{"compound": "tetragonal CoAu", "space_group": "P4/nmm, no. 129", "method": "AM05", "density of electronic states g(E) within roughly 0.2 eV on either side of the Fermi level [states/eV per atom]": 0.810, "average band velocity magnitude at EF [10⁵ m/s]": 3.355, "spin polarization near EF [%]": -62.64, "largest single-site spin moment (m_max) [μB]": 1.661}